Compound  Symmetry  Functional  Result
Cs7Mn2F11  I4/mmm  r²SCAN+U  site magnetic moment (max.) 4.24 μB; μ_0M_s 0.00 T; E(lowest non-FM order) − E(FM) -18 meV per magnetic atom
BaCo2Se2  I4/mmm  DFT (r2SCAN)  site magnetic moment (max.) 1.96 μB